First-principles data

karrooite (MgTi2O5) (Cmcm)
functional: r2SCAN
largest principal value of the r2SCAN BTE lattice thermal conductivity tensor at 300 K: 10.82 W/(m·K)

sulvanite (Cu<sub>3</sub>VS<sub>4</sub>)
functional: TASK
calculated energy difference ΔE<sub>g</sub> between the smallest direct and fundamental band gaps in TASK: 0.29 eV

CaOs<sub>2</sub>Al<sub>10</sub>(100) surface (#63)
functional: r2SCAN
γ<sub>surf</sub>: 1.35 J/m2

TlGaTe<sub>2</sub>(321) surface (#140)
functional: r2SCAN
γ<sub>surf</sub>: 0.22 J/m2

ordered Cd<sub>0.25</sub>Zn<sub>0.75</sub>S (#121)
functional: the Bethe-Salpeter equation for an X-ray absorption spectrum (on r²SCAN's bands)
Bethe–Salpeter S 1s photoabsorption cross section at the lowest-energy peak: 0.31 Mb

Rb<sub>2</sub>TcBr<sub>6</sub> (#225)
functional: r²SCAN+rVV10
ΔH<sub>f</sub>: -1.31 eV atom⁻¹

RbCu3Se2 (P-3m1), (0001) surface
functional: r2SCAN
E<sub>vac</sub> − E<sub>VBM</sub>: 2.97 eV

rutile CrO<sub>2</sub>
functional: Meep, on r²SCAN+U
WGP ER (λ = 248 nm): 35.5 dB
wire-grid transmission for the passed polarisation at 248 nm: 44 %